According to r2SCAN+D3(BJ), monoclinic In6As4SbP (Cm, #8) (remark: doubtful: it includes the strain energy of another functional's geometry) has a mixing enthalpy with respect to Imm2 In3As2Sb and Imm2 In3As2P of 6.850 meV atom⁻¹.